Computed values

Q: What does DFT-r2SCAN give for LaSc<sub>5</sub>Al<sub>4</sub> in P4/mmm, no. 123?
A: The formation energy is -0.37 eV/atom.